SiS3 [P21/c] / r²SCAN+rVV10 / magnetization M 0.00 μ_B/atom
CaNiMoO6 [P-1] / r²SCAN+U / heat of formation -1.86 eV atom⁻¹
HfNbMn4Al2 [P4/mmm], (112) surface / r²SCAN / E_surf 1.76 J/m^2
triclinic GaLaMg2O5 [P1] / r²SCAN / mean atomic volume 11.1 Å³/atom